Calculated properties

Cr7NiMo8B8 [Cm] was studied in HSE06 (remark: doubtful: it includes the strain energy of another functional's geometry), where its energy of mixing ΔE_mix (reference states: CrMoB and NiMoB, both in space group P4/nbm) equals 8.701 meV/atom.